{"formula": "amorphous InGaZnO4", "case": "O atom (bonded to 1 In and 2 Ga; 2.71 Å from the defect) at an O vacancy holding one H (charge +1; as H on metal; the missing O was bonded to 1 In, 2 Ga and 1 Zn; nearest metals Ga at 1.9 Å, Zn at 2.1 Å, In at 2.3 Å, Ga at 2.5 Å and Ga at 2.9 Å)", "xc": "LAK on r2SCAN geometries", "remark": "such values missed their lab check; a learned potential made the glass", "NQCC C_Q for ¹⁷O [MHz]": 5.05}